First-principles data

crystal	symmetry	method	Mg–neighbour distance averaged over the 3 closest atoms [Å]
triclinic MgCd₃AsSe₂I	No. 1	HSE06	2.574
orthorhombic Ba₄MgZn₃Ge₄	No. 44	r2SCAN	2.645
Ba4Mg3ZnGe4	Imm2	r2SCAN	2.702